r2SCAN, for the best-conducting or the mean polarisation gives Li2BaCd4 (space group I4/mmm) a lowest plasmon excitation energy (polarization-averaged or polarized along the best-conducting direction) of 8.38 eV.

r2SCAN, for the best-conducting or the mean polarisation gives YMg3Si4 (space group Amm2) (remark: above a zero of ε1 at 1.67 eV that is too damped to count) a lowest plasmon excitation energy (polarization-averaged or polarized along the best-conducting direction) of 14.67 eV.

r2SCAN, for the best-conducting or the mean polarisation gives NdAl2C2 (space group P-3m1) (remark: above a zero of ε1 at 1.87 eV that is too damped to count) a lowest plasmon excitation energy (polarization-averaged or polarized along the best-conducting direction) of 17.16 eV.

r2SCAN+rVV10, for the best-conducting or the mean polarisation predicts that Na2Cu3Se3 (space group Cmcm) has a lowest plasmon excitation energy (polarization-averaged or polarized along the best-conducting direction) of 1.81 eV.

r2SCAN+rVV10, for the best-conducting or the mean polarisation gives Mg4Zr7N11 (space group C2/m) a lowest plasmon excitation energy (polarization-averaged or polarized along the best-conducting direction) of 1.96 eV.

r2SCAN, for the best-conducting or the mean polarisation gives 1T-Nb2CS2 (space group P-3m1) (remark: above a zero of ε1 at 1.72 eV that is too damped to count) a lowest plasmon excitation energy (polarization-averaged or polarized along the best-conducting direction) of 22.23 eV.

r2SCAN, for the best-conducting or the mean polarisation predicts that Cs3Pt3In5 (space group P-6m2) (remark: above a zero of ε1 at 0.74 eV that is too damped to count) has a lowest plasmon excitation energy (polarization-averaged or polarized along the best-conducting direction) of 2.91 eV.

r2SCAN, for the best-conducting or the mean polarisation predicts that TaNb3S8 (space group P-6m2) (remark: above a zero of ε1 at 1.00 eV that is too damped to count) has a lowest plasmon excitation energy (polarization-averaged or polarized along the best-conducting direction) of 21.67 eV.

r2SCAN, for the best-conducting or the mean polarisation gives CsLaCuTe3 (space group Cmcm) a lowest plasmon excitation energy (polarization-averaged or polarized along the best-conducting direction) of 1.30 eV.

r2SCAN, for the best-conducting or the mean polarisation gives Sr2LaBiAlO4 (space group P4/nmm) a lowest plasmon excitation energy (polarization-averaged or polarized along the best-conducting direction) of 2.04 eV.

r2SCAN, for the best-conducting or the mean polarisation predicts that Sr2LaMgIr (space group P4/mmm) (remark: above a zero of ε1 at 1.73 eV that is too damped to count) has a lowest plasmon excitation energy (polarization-averaged or polarized along the best-conducting direction) of 9.97 eV.

r2SCAN+rVV10, for the best-conducting or the mean polarisation predicts that HgTe2 (space group P-4m2) (remark: above a zero of ε1 at 4.60 eV that is too damped to count) has a lowest plasmon excitation energy (polarization-averaged or polarized along the best-conducting direction) of 11.92 eV.

r2SCAN, for the best-conducting or the mean polarisation gives C20H56Br (space group C2) (wavelength: 633, thickness: 10) a lowest plasmon excitation energy (polarization-averaged or polarized along the best-conducting direction) of 2.17 eV.

r2SCAN, for the best-conducting or the mean polarisation gives Nd14Bi6O15 (space group P-4m2) a lowest plasmon excitation energy (polarization-averaged or polarized along the best-conducting direction) of 2.08 eV.

r2SCAN, for the best-conducting or the mean polarisation gives MgIr2O6 (space group P321) (remark: above a zero of ε1 at 2.06 eV that is too damped to count) a lowest plasmon excitation energy (polarization-averaged or polarized along the best-conducting direction) of 8.74 eV.

r2SCAN, for the best-conducting or the mean polarisation gives Ca2Y6SbSe7 (space group Fm-3m) (remark: above a zero of ε1 at 2.03 eV that is too damped to count) a lowest plasmon excitation energy (polarization-averaged or polarized along the best-conducting direction) of 15.27 eV.

r2SCAN, for the best-conducting or the mean polarisation gives Ca3Sc4O8 (space group R-3m) a lowest plasmon excitation energy (polarization-averaged or polarized along the best-conducting direction) of 2.00 eV.

r2SCAN, for the best-conducting or the mean polarisation predicts that MgTi2Ta2N5 (space group R-3m) (remark: above a zero of ε1 at 0.50 eV that is too damped to count) has a lowest plasmon excitation energy (polarization-averaged or polarized along the best-conducting direction) of 2.45 eV.

r2SCAN, for the best-conducting or the mean polarisation gives La5CuGeS4 (space group R3m) (remark: above a zero of ε1 at 1.83 eV that is too damped to count) a lowest plasmon excitation energy (polarization-averaged or polarized along the best-conducting direction) of 12.00 eV.

r2SCAN+rVV10, for the best-conducting or the mean polarisation predicts that NaSc3S4 (space group R-3m) has a lowest plasmon excitation energy (polarization-averaged or polarized along the best-conducting direction) of 1.89 eV.

r2SCAN, for the best-conducting or the mean polarisation gives NaLi3Cu2Sn2 (space group P3m1) (remark: above a zero of ε1 at 3.06 eV that is too damped to count) a lowest plasmon excitation energy (polarization-averaged or polarized along the best-conducting direction) of 11.68 eV.

r2SCAN, for the best-conducting or the mean polarisation gives Sc2NbRu3 (space group Cmmm) (remark: above a zero of ε1 at 1.11 eV that is too damped to count) a lowest plasmon excitation energy (polarization-averaged or polarized along the best-conducting direction) of 11.51 eV.

r2SCAN, for the best-conducting or the mean polarisation predicts that BaLa4O6 (space group Cmcm) has a lowest plasmon excitation energy (polarization-averaged or polarized along the best-conducting direction) of 1.83 eV.

r2SCAN+rVV10, for the best-conducting or the mean polarisation gives Li7MgTe2 (space group R3m) (remark: above a zero of ε1 at 2.15 eV that is too damped to count) a lowest plasmon excitation energy (polarization-averaged or polarized along the best-conducting direction) of 12.54 eV.

r2SCAN, for the best-conducting or the mean polarisation gives Y5Si2Sb2 (space group Cmce) (remark: above a zero of ε1 at 0.64 eV that is too damped to count) a lowest plasmon excitation energy (polarization-averaged or polarized along the best-conducting direction) of 14.92 eV.

r2SCAN, for the best-conducting or the mean polarisation gives Zr2CN (space group R-3m) (remark: above a zero of ε1 at 2.09 eV that is too damped to count) a lowest plasmon excitation energy (polarization-averaged or polarized along the best-conducting direction) of 15.27 eV.

r2SCAN, for the best-conducting or the mean polarisation predicts that AgGaAl4 (space group Cmcm) has a lowest plasmon excitation energy (polarization-averaged or polarized along the best-conducting direction) of 15.01 eV.

r2SCAN, for the best-conducting or the mean polarisation gives CaNd3Te4 (space group Cmmm) a lowest plasmon excitation energy (polarization-averaged or polarized along the best-conducting direction) of 1.89 eV.

r2SCAN+rVV10, for the best-conducting or the mean polarisation gives Mg2ScS3 (space group P6_3/mmc) (remark: above a zero of ε1 at 0.36 eV that is too damped to count) a lowest plasmon excitation energy (polarization-averaged or polarized along the best-conducting direction) of 1.52 eV.

r2SCAN, for the best-conducting or the mean polarisation predicts that Sr2VMoO6 (space group Fm-3m) (remark: above a zero of ε1 at 0.37 eV that is too damped to count) has a lowest plasmon excitation energy (polarization-averaged or polarized along the best-conducting direction) of 2.10 eV.

r2SCAN, for the best-conducting or the mean polarisation predicts that 1T-TaSe2 (space group P-3m1) (remark: above a zero of ε1 at 2.46 eV that is too damped to count) has a lowest plasmon excitation energy (polarization-averaged or polarized along the best-conducting direction) of 21.12 eV.

r2SCAN, for the best-conducting or the mean polarisation gives K3PtAu3 (space group Cmcm) (remark: above a zero of ε1 at 1.31 eV that is too damped to count) a lowest plasmon excitation energy (polarization-averaged or polarized along the best-conducting direction) of 6.16 eV.